DFT-PBEsol run on w-Al₀.₆₇Sc₀.₃₃N:Ga with Ga at 33.3% of cation sites, stress-free, one quasi-random Sc16Al16Ga16N48 cell, uniform polarization reversal through the layered hexagonal structure (remark: the same calculation in r2SCAN+rVV10 missed its lab check; real films switch at far lower fields) finished: intrinsic switching field from the maximum slope of the energy path, forward = 14.1 MV/cm, E_c,int from the path's maximum slope, backward direction = 14.4 MV/cm
DFT-r2SCAN run on Hf₀.₅Zr₀.₅O₂ (polar orthorhombic Pca2₁) doped with La on 6.25% of the cation sublattice and charge-balanced by vacancies on 1.56% of O sites, (111) film at +1% biaxial strain, one quasi-random Hf15Zr15La2O63 cell, uniform polarization reversal with the polar and spacer layers swapping roles (remark: the same calculation in r2SCAN+rVV10 missed its lab check; real films switch at far lower fields) finished: intrinsic switching field from the maximum slope of the energy path, forward = 9.3 MV/cm, E_c,int from the path's maximum slope, backward direction = 5.1 MV/cm
DFT (LDA) run on HfO₂ (polar orthorhombic Pca2₁) doped with Y on 12.5% of the cation sublattice and charge-balanced by vacancies on 3.12% of O sites, stress-free, one quasi-random Hf28Y4O62 cell, uniform polarization reversal with the polar and spacer layers swapping roles (remark: the same calculation in r2SCAN+rVV10 missed its lab check; real films switch at far lower fields) finished: intrinsic switching field from the maximum slope of the energy path, forward = 7.8 MV/cm, E_c,int from the path's maximum slope, backward direction = 3.0 MV/cm
r2SCAN+rVV10 run on La,Ge-codoped polar orthorhombic (Pca2_1) ZrO₂ with La on 6.25% and Ge on 3.12% of the cation sites and compensating vacancies on 1.56% of the O sites, stress-free, one quasi-random Zr29La2GeO63 cell, uniform polarization reversal through the tetragonal structure (remark: this method missed its lab check; probably an upper bound; real films switch at far lower fields) finished: intrinsic switching field from the maximum slope of the energy path, forward = 8.1 MV/cm, E_c,int from the path's maximum slope, backward direction = 5.8 MV/cm